Calculated properties

Compound  Symmetry  Case  Method  Remark  Result
BaMnFeAs2  I-4m2  neutral As vacancy, 25-atom cell  r2SCAN meta-GGA  doubtful  density of states within about 0.4 eV of the Fermi energy 0.573 states/eV per atom; spin polarisation near the Fermi level -14.72 %; total spin magnetic moment of the cell 36.92 μB
tetragonal Ba2Mg4InGa3  P-4m2  -  HSE12s  -  density of states within about 0.4 eV of the Fermi energy 0.549 states/eV per atom
orthorhombic Y2PtSi3  Fmmm  point defect Va_Y[0] (next to 4 Pt and 8 Si), 24 atoms per supercell  DFT (PBEsol)  -  density of states within about 0.4 eV of the Fermi energy 0.347 states/eV per atom
hexagonal ScTiNi4Ga2  P-6m2  -  HSE06 hybrid DFT  -  density of states within about 0.4 eV of the Fermi energy 0.478 states/eV per atom
SmS2  P21/c  -  DFT (PBEsol)  -  density of states within about 0.4 eV of the Fermi energy 2.348 states/eV per atom; spin polarisation near the Fermi level 94.59 %; highest spin magnetic moment among all atomic sites 5.188 μB
tetragonal Mg2InGa  P4/mmm  -  MS2  -  density of states within about 0.4 eV of the Fermi energy 0.367 states/eV per atom
trigonal SrAu2AgZn2  P-3m1  point defect Au_i[0], 36 atoms per supercell  BLYP  -  density of states within about 0.4 eV of the Fermi energy 0.378 states/eV per atom
orthorhombic La3GeSe2  Immm  point defect La_i[0], 30 atoms per supercell  DFT (PBEsol)  -  density of states within about 0.4 eV of the Fermi energy 0.484 states/eV per atom
Fe4Ir2GaGe  P-4m2  -  r2SCAN meta-GGA  -  density of states within about 0.4 eV of the Fermi energy 0.537 states/eV per atom; spin polarisation near the Fermi level -31.32 %; highest spin magnetic moment among all atomic sites 3.007 μB
Zr2V3W  R-3m  -  r2SCAN-L  -  density of states within about 0.4 eV of the Fermi energy 1.441 states/eV per atom
germanium (Ge)  -  -  DFT (PBEsol)  -  density of states within about 0.4 eV of the Fermi energy 0.060 states/eV per atom
tetragonal Sr2Cu3InSn4  P-4m2  point defect Zn_Cu (5-fold site), 1 in every 12 substituted  HSE06 hybrid DFT  -  density of states within about 0.4 eV of the Fermi energy 0.257 states/eV per atom
cubic Ta3SiGe4  P-43m  -  HSE06 hybrid DFT  -  density of states within about 0.4 eV of the Fermi energy 0.547 states/eV per atom
WRuCo2  P4/mmm  -  WC  -  density of states within about 0.4 eV of the Fermi energy 0.902 states/eV per atom
tetragonal Zr2Ru3In  P4/mmm  point defect C_i[0], 24 atoms per supercell  r2SCAN meta-GGA  -  density of states within about 0.4 eV of the Fermi energy 0.346 states/eV per atom
rhombohedral TiNi3Si8  R-3m  point defect Ge_Si (site 1 of 4), doped with 12.5% germanium  DFT (PBEsol)  -  density of states within about 0.4 eV of the Fermi energy 0.407 states/eV per atom